gaseous SiHBrI2, name: bromodiiodosilane; r²SCAN-D4//ωB97X-D3(BJ) (remark: not checked against measurements); adiabatic ionization potential with rearrangement of the cation 9.16 eV; EA_vert 0.27 eV; adiabatic electron affinity EA_ad 1.56 eV; anion vertical electron detachment energy (VEDE) 2.67 eV